Calculated properties

Crystal; Symmetry; System; Method; Remark; Result; experiment
Mo1 Sb4 Zr1; Cm; -; r²SCAN; -; computed E_gap 0.0 eV; -
LiAlS2; Pna21; (120) surface; r2SCAN+rVV10; -; γ_surf 0.8 J/m^2; -
Mo5 Ta2(10-14) surface; R-3m; -; r²SCAN; -; γ_surf 3.3 J/m^2; -
Ag2 Cd1 Ge1 Te4; I-4; -; the study of doping limits (r2SCAN, against HSE06's band edges); -; "lowest Fermi level attainable by p-type doping, referenced to the VBM 0.03 eV; n-type doping limit below the CBM 0.21 eV"; -
S1 Sb2; P-3m1; -; r2SCAN+D4; -; "degree of elongation of the equilibrium particle shape 1; Wulff shape flatness 2.23; proportion of the equilibrium particle surface occupied by the dominant facet type 46 %; area-weighted mean surface energy from the Wulff construction 0.31 J/m^2; nanoparticle formation energy (size 5 nm) -0.029 eV per atom; equilibrium morphology sphericity 0.84"; -
Cu2ZnSnTe3Se; Cm; -; r²SCAN; -; magnetic moment 0.0 μB/atom; -
Co1 O6 Y3; Cmc21; -; HSE06; -; computed E_gap 3.3 eV; -
stannite Cu2CdSiTe4; I-42m; -; r2SCAN+rVV10; -; "degree of elongation of the equilibrium particle shape 1; Wulff shape flatness 1.25; proportion of the equilibrium particle surface occupied by the dominant facet type 42 %; area-weighted mean surface energy from the Wulff construction 0.531 J/m^2; nanoparticle formation energy (size 5 nm) -0.089 eV per atom; equilibrium morphology sphericity 0.95"; -
Ga1 In3 N4; Cm; -; r²SCAN; -; "shear modulus μ 65 GPa; modulus of elasticity in tension 171 GPa"; -
Ru1 Sb1(2 1 0) surface; Pnma; -; r2SCAN+rVV10; -; γ_surf 1.7 J/m^2; -
cubic BaMoO3(1 0 0) surface; -; -; r²SCAN; -; molecular H2 adsorption energy (DFT, r2SCAN) -0.13 eV; -
Mn1 Pd2(1 3 1) surface; Cmmm; -; RPBE; on (131), nearest to Mn; RPBE activation energy for O2 dissociation from the gas phase 0.06 eV; -
arsenopyrite-type RuSbTe; -; -; HSE06; -; computed smallest valence-to-conduction band separation at the same k-point 1.58 eV; band gap 0.5 eV
Mg3Ag4Sn; P4/mmm; -; r²SCAN; -; "shear modulus μ 27 GPa; modulus of elasticity in tension 73 GPa"; -
Ru2Si; Pnma; -; r²SCAN; -; magnetic moment 0.0 μB/atom; -
As4 Mg1 Si2 Zn1; I-4; In incorporated on the Si sublattice (In_Si); r2SCAN, against HSE06's band edges; -; "acceptor transition level relative to the valence band maximum 0.03 eV; depth of the defect's deepest level from the nearer band edge 0.03 eV"; -
Ge1 Hf1; Pnma; interstitial N atom (N_i); r²SCAN; -; "binding energy of an extra nitrogen atom to the host lattice -0.29 eV; volume occupied by a single inserted N atom 9.7 Å³; change in the cell's net magnetic moment due to a single nitrogen interstitial 0.00 μ_B"; -
Mg8Hg8Zn16OS31; Cm; -; r2SCANh; -; computed E_gap 2.5 eV; -
Ni7 Pd1 Si8; P-1; -; r²SCAN; -; E_f -0.5 eV per atom; -
Ag1 Al1 Mg2(3 3 1) surface; Fm-3m; -; r²SCAN; -; γ_surf 0.8 J/m^2; -
Sb3 Te4(0001) surface; R-3m; -; r2SCAN+D4; -; γ_surf 0.1 J/m^2; -
Fe6Ga2Al; P-3m1; -; r²SCAN; -; "maximum local magnetic moment 2.62 μ_B; saturation magnetization 1.55 T; magnitude of the spin polarisation P at the Fermi energy 8 %; min(E_non-FM) − E_FM 113 meV per magnetic atom"; -
Pt1 S1 Sn1; P213; face: (1 0 0), atoms: as cut; a search for surface states (r2SCAN); -; computed total in-gap energy width of surface states 0.87 eV; -
Pb2 Sb2 Te5(0001) surface; P-3m1; -; r2SCAN+rVV10; -; E_vac − E_VBM 5.3 eV; -
Ge2SbTe4; C2/m; -; r2SCAN+rVV10; -; "degree of elongation of the equilibrium particle shape 1.07; Wulff shape flatness 1.332; proportion of the equilibrium particle surface occupied by the dominant facet type 30 %; area-weighted mean surface energy from the Wulff construction 0.30 J/m^2; nanoparticle formation energy (size 5 nm) 0.064 eV per atom; equilibrium morphology sphericity 0.91"; -
KY18Cu5Si6S42; R3; -; r2SCANh; -; computed E_gap 2.8 eV; -
Se5 Th2; Pbcn; -; HSE06; -; computed E_gap 1.4 eV; -
Al4 Th3; Immm; -; r2SCAN+rVV10; -; "surface energy of the most stable facet and termination 1.18 J/m^2; work function of the most stable termination of the lowest-energy surface 2.74 eV"; -
Ni1 Se4 V2; P-3m1; -; r2SCAN+rVV10; -; magnetic moment 0.0 μB/atom; -
Br1 F1 Ge1; Pnma; -; r2SCAN+rVV10; -; magnetic moment 0.0 μB/atom; -
Ga2 Gd1 Pt1; Cmcm; -; r²SCAN; -; E_f -1.0 eV per atom; -
Ga2 S4 Sr1; Fddd; -; HSE06; -; computed smallest valence-to-conduction band separation at the same k-point 4.00 eV; -